Within DFT-HSE06, substitutional Mg on the Hf site paired with substitutional N on the O site in HZO (HfZrO$_4$) (Pc) (polar orthorhombic phase, Hf and Zr in alternate (001) planes, charge +2, spin 1/2, on the O site with 2 Hf and 1 Zr at a mean 2.11 Å, about C1 symmetry, nucleus: Hf with 6 O at 2.06 to 2.24 Å and 1 N at 2.31 Å, 2.31 Å from the atom with the most spin) is found to have an integrated spin magnetization in the atom's Voronoi volume of 0.004 electrons and an integrated d spin density inside the atomic PAW sphere of 0.004 electrons.

Within rev-vdW-DF2, the band of the Hf-N stretch of N bonded to two C and Hf (mixed with the rock of CH3 bonded to N; symmetric N-C stretch of CH3 bonded to N; the higher in wavenumber of 2 such; one mode per cell) at the reacting site after the step O-H* + HfCp(NMe2)3 → O-Hf(C5H5)(NMe2)2* + HNMe2 on α-cristobalite SiO$_2$(101) surface with 4.9 single silanol groups per nm² (lateral cell size 1.6 nm²) (remark: the product may have lower forms) is found to have an average length of the bonds undergoing the stretching vibration of 2.021 Å.

The etch step CCl4(g) → CCl3 (on 1 Ir) + Cl (on 1 Ir), where the CCl3 is held only through its Cl, with no bond from its C to the surface (CCl4 breaking its C-Cl bond) on bare IrO2(110) (1.20 nm² cell) was studied in r²SCAN+rVV10, where its ZPE(TS) − ZPE(adsorbed state) equals -0.02 eV, its ZPE correction to E$_{TS}$ (referenced to separated reactants) equals 0.01 eV and its ZPE correction to E$_{ads}$ before reaction equals 0.04 eV.

Sb interstitial in a-W$_2$C (geometry-optimized from the largest cavities, site average) was studied in RPBE on r²SCAN geometries (remark: the same calculation in r2SCAN missed its lab check; a learned potential made the glass; other atoms move most in some hops; single hops understate the barrier to diffusion), where its minimum single-hop barrier equals 2.24 eV.

Within rev-vdW-DF2, the band of the rock of CH3 bonded to two Zn (the higher in wavenumber of 2 such; one mode per cell) at the reacting site after the step AlMe2* → AlMe* + Me* (earlier: AlMe3 monomer dissociates at its bond to Me) on clean amorphous InGaZnO$_4$ surface (lateral cell size 1.2 nm²) (remark: not checked against measurements; one small patch, and a learned potential made the glass; the product may have lower forms) is found to have an IR intensity per cell with the field normal to the surface of 0.2 km/mol.

Within DFT-r2SCAN, an O atom (bonded to 1 In and 3 Ga; 2.77 Å from the defect) at an O vacancy holding two H (charge 0; as two H on metals; the missing O was bonded to 3 Ga and 1 Zn; nearest metals Ga at 1.7 Å, Ga at 2.0 Å, Ga at 2.4 Å, Zn at 2.7 Å and Ga at 3.5 Å) in amorphous In-Ga-Zn oxide (In:Ga:Zn = 1:4:1) (remark: not checked against measurements; a learned potential made the glass; with the core hole its sign may differ) is found to have an initial-state O 1s binding energy relative to the average for oxygen in the defect-free film of -0.10 eV and an O 1s BE shift (initial state only, same atom, defective minus pristine) of 0.01 eV.

Within r²SCAN on HSE06 geometries, substitutional P on the C site paired with an O interstitial defect in 4H-silicon carbide (4H, defect at C(k), charge state 0 with S = 1/2, symmetry close to C1) (remark: this charge is never the stable one; probably depends on the cell's size; sensitive to the k-mesh) is found to have an integrated spin density summed over all C sites of 0.28 electrons, an integrated spin density summed over all O sites of 0.02 electrons, an integrated spin density summed over all P sites of 0.06 electrons and an integrated spin density summed over all Si sites of 0.65 electrons.

A C atom (bonded to H and 2 C, and to Ir of the surface; one of 4 alike) of intact adsorbed CoCp2 on bare Ir(111) slab (at a coverage of 0.98/nm²) was studied in r²SCAN+rVV10 (remark: partly dissociated, with a bond stretched by over 18%; may be in another magnetic state), where its bonded C–H distance equals 1.09 Å, its d$_{min}$(C–C) equals 1.48 Å, its longest C–C bond equals 1.52 Å, its d(C–Ir_surf) equals 2.14 Å and its z − z(top heavy atom of the adsorbate-free surface) equals 2.1 Å.

MoO2Br2 adsorbed on Mo/Si-terminated tetragonal MoSi2(110) was studied in optB88-vdW//rev-vdW-DF2 (remark: the same calculation in rev-vdW-DF2 missed its lab check on binding energies), where its harmonic-oscillator adsorption free energy at 10 Pa, 200 °C equals -2.51 eV, its harmonic-oscillator adsorption free energy at 10 Pa, 300 °C equals -2.21 eV and its harmonic-oscillator adsorption free energy at 10 Pa, 400 °C equals -1.92 eV.

An O atom (bonded to 1 In, 1 Ga and 2 Zn; 3.55 Å from the defect) at interstitial H (charge +1; as a hydroxyl; nearest metals Zn at 2.2 Å, Zn at 2.4 Å, Ga at 2.4 Å, In at 2.7 Å and Zn at 2.8 Å) in In-Ga-Zn oxide (amorphous, 1:3:6 metal atomic ratio) was studied in DFT-r2SCAN (remark: not checked against measurements; a learned potential made the glass; without the cell's charged background, about 0.2 eV higher per unit of positive charge; with the core hole its sign may differ), where its initial-state O 1s binding energy relative to the average for oxygen in the defect-free film equals 0.26 eV and its O 1s BE shift (initial state only, same atom, defective minus pristine) equals 0.11 eV.

a single Cu adatom at a square-microfacet (A-type) step on the Ti(0001) surface was studied in transition-state theory on r²SCAN+rVV10 with PBEsol's prefactor (remark: this method missed its lab check on barriers), where its step-edge diffusion hop rate per path along the lower side of the step at 25 °C equals 1e+07 s⁻¹, its step-edge diffusion hop rate per path along the lower side of the step at 100 °C equals 1.3e+08 s⁻¹, its step-edge diffusion hop rate per path along the lower side of the step at 250 °C equals 2.3e+09 s⁻¹ and its step-edge diffusion hop rate per path along the lower side of the step at 400 °C equals 1.1e+10 s⁻¹.

Within RPBE, Sc at the coincidence interface of Cu(111) with Al-terminated α-Al2O3(0001) (one solute atom per 0.72 nm², matched at 13:4 surface cells, rotated by 13.9°, Al2O3 strained by -4.2% and -4.2%) (remark: the same calculation in r2SCAN missed its lab check; an idealized interface, with no sites tried inside the Al2O3; the cell's two interfaces act on each other across the thin layer; the fracture surfaces are metastable) is found to have a Δ(2γ_int) per solute atom in the Rice-Wang model, solute on the Cu fracture surface (negative = embrittling) of 1.98 eV.